Computed values

- β′-MoO3 (P21/c), Na substituting for Mo (6-fold site), 1 in 8: PBEsol0 theoretical largest Eg near the Fermi energy 2.924 eV, theoretical energy gap between occupied and unoccupied states 2.924 eV, total spin moment ms of the cell 5 μB, largest local spin magnetic moment μ_spin 1.429 μB; vs expt.: undoped MoO3 (α): band gap 3.0 eV (approximate, reported values vary from 2.7 to 3.2 eV)
- cubic Fe1 Ru1 Sc1 Zr1 (F-43m), (1 1 0)-oriented surface, film thickness 11.1 Å: DFT-PBEsol net spin moment 0.21 μB/atom
- tetragonal Cd3 Se1 Te4 Zn2 (I-4m2), (1 0 0)-oriented surface, film thickness 6.6 Å: MACE-MPA-0 (machine-learned potential) surface energy γ 0.19 J/m²
- monoclinic Al2 C1 Fe2 La2 (C2/m): DFT (r2SCAN) N(E) within ~0.2 eV of EF 0.611 states/eV per atom
- tetragonal Ga2 La1 Pd1 Rh1 (P4/nmm), neutral rhodium vacancy, 30 atoms/cell: r²SCAN+D3(BJ) N(E) within ~0.4 eV of EF 0.519 states/eV per atom
- Al3GaSe2S2Te2 (P1): DFT-PBEsol theoretical band gap Eg 1.77 eV
- rhombohedral Sb2Te3 (R-3m), Au substituting for Sb, 1 in 14: DFT (LDA) theoretical largest Eg near the Fermi energy 0.277 eV, theoretical energy gap between occupied and unoccupied states 0.000 eV; vs expt.: undoped Sb2Te3 (rhombohedral, R-3m): band gap 0.3 eV
- orthorhombic As1 Nb1 Ni1 (Pnma), (0 0 1)-oriented surface, film thickness 7.2 Å: hybrid DFT (HSE06) (remark: doubtful: it includes the strain energy of another functional's geometry) surface energy γ 1.99 J/m²
- monoclinic C3 Ge1 Si3 Sn1 (Pm), antimony incorporated on the tin sublattice, 1 out of 4: PBEsol+D3(BJ) N(E) within ~0.4 eV of EF 0.103 states/eV per atom
- tetragonal Ga3 Ti5 (I4/mcm), (1 0 1)-oriented surface, film thickness 11.1 Å: DFT (r2SCAN) (remark: doubtful) surface energy γ 1.90 J/m²
- hexagonal Cd1 S2 Sn1 (P63mc), (11-20)-oriented surface, film thickness 10.2 Å: DFT-PBEsol theoretical direct band gap 1.372 eV
- monoclinic O1 Se2 (C2): rev-vdW-DF2 (remark: doubtful) refractive index n (λ = 589 nm) 4.282
- La6GaSn2 (P-62m): PET-OMAD-S (machine-learned potential) incompressibility 48 GPa
- monoclinic Pt1 S8 Se2 Sn4 (Cm): r²SCAN+D3(BJ)-ATM ΔHf -0.55 eV/atom
- tetragonal Ga1 Ir1 Zr4 (P4/mcc), neutral zirconium on the gallium site, relative to the pure elements, supercell of 24 atoms: PET-MAD-S 1.6 (machine-learned potential) formation energy 2.39 eV
- triclinic Mo4 S1 Se1 Te6 (P1), niobium incorporated on the molybdenum sublattice (site 2 of 4), 1 out of 16: rVV10 (remark: doubtful: it relaxed to a cell whose proportions differ from the given one's by over 8%) substitution energy -1.11 eV
- triclinic As2 P1 Pd8 (P-1), neutral palladium vacancy (11-fold site), 33 atoms/cell: DFT (r2SCAN) (remark: doubtful: the result may have an error that comes from the set-up or the analysis) mean radial shift ⟨Δr⟩ of the defect's first neighbours (negative if inward) -0.329 Å
- cubic Pu1 Ru1 (Pm-3m), (1 1 0)-oriented surface, film thickness 11.7 Å: DFT-PBEsol (remark: doubtful) work function φ 3.20 eV
- trigonal Pt1 Se8 Sn2 Ta1 (P3m1), sulfur incorporated on the selenium sublattice (site 5 of 8), 1 out of 32: mBEEF (remark: doubtful: it includes the strain energy of another functional's geometry) substitution energy 0.08 eV
- CaAuAl (P4/nmm), Sn substituting for Al, 1 in 8: DFT-PBEsol N(E) within ~0.4 eV of EF 0.444 states/eV per atom
- W2Mo3S4Se6 (Cm): PET-OMat-S+D3(BJ) (machine-learned potential) ΔHf -0.78 eV/atom
- tetragonal Cd4 S2 Se1 Te1 (I-4): PET-OMat-S+D3(BJ) (machine-learned potential) Voigt–Reuss–Hill shear modulus 13.89 GPa, E_VRH 38.24 GPa, maximum phonon frequency at Γ (simulation cell) 272.8 1/cm, mixing enthalpy with respect to I-42d Cd2SSe and I-42d Cd2STe 4.180 meV/atom, Poisson's ratio (Hill) 0.376, isotropic aggregate VP 3.637 km s⁻¹
- CaPt4Ag (F-43m), neutral H interstitial, 24-atom cell: hybrid DFT (HSE06) N(E) within ~0.4 eV of EF 0.429 states/eV per atom
- TlSe-type In0.5Ga0.5Se: TASK N(E) within ~0.4 eV of EF 0.108 states/eV per atom
- hexagonal Cr1 Ir3 (P63/mmc): DFT (r2SCAN) N(E) within ~0.4 eV of EF 0.729 states/eV per atom, spin polarization ratio near the Fermi energy 36.27 %, largest local spin magnetic moment μ_spin 1.987 μB
- monoclinic B5 H3 O11 Sr2 (C2), neutral hydrogen vacancy (2-fold site), relative to the pure elements, supercell of 42 atoms: DFT-PBEsol formation energy 3.29 eV
- tetragonal Ni6 Rh1 W1 (I4/mmm): DFT-PBEsol net spin moment 0.11 μB/atom
- orthorhombic Ni2 Ta1 Te2 (Pnma), 2D slab, number of layers: 2: rVV10 cleavage energy Ecl 0.48 J/m²
- Ir4Ni (C2/m): rVV10 N(E) within ~0.4 eV of EF 1.159 states/eV per atom
- Bi4S3O3 (Cc): MVS theoretical band gap Eg 1.73 eV
- monoclinic O1 Sr1 Y1 (C2/m), (0 0 1)-oriented surface, film thickness 7.8 Å: DFT-PBEsol work function φ 2.57 eV
- hexagonal Cl1 Co1 H1 O1 (P63mc), (11-20)-oriented surface, film thickness 4.9 Å: DFT-PBEsol ionisation energy 5.97 eV